DFT results

NH* → H* + N* on NH-precovered Mo(110) (12.5 NH/nm²), slab cell with a surface area of 1.12 nm² by harmonic transition-state theory on r²SCAN+rVV10//rev-vdW-DF2 (remark: the same calculation in rev-vdW-DF2 missed its lab check on clean surfaces' barriers; the layer rearranges into a higher form than its reference, and a lower one may exist) → log10 of the rate constant of the forward reaction in s⁻¹ at 200 °C -0.3, log10 of the rate constant of the forward reaction in s⁻¹ at 300 °C 2.1, log10 of the rate constant of the forward reaction in s⁻¹ at 400 °C 3.8
the reaction CH3Cl* → CH3* + Cl* on Al-terminated θ-CuAl2(001) by RPBE//rev-vdW-DF2 (remark: not checked against measurements) → ΔrE for separately adsorbed species -1.94 eV